Ag3SbSe3 (R3c) | revPBE | theoretical widest gap near the Fermi level 0.661 eV | theoretical gap between filled and empty levels 0.661 eV
NbTaY2O7N (P1), middle impurity pair | PBE0 (remark: doubtful) | theoretical widest gap near the Fermi level 2.620 eV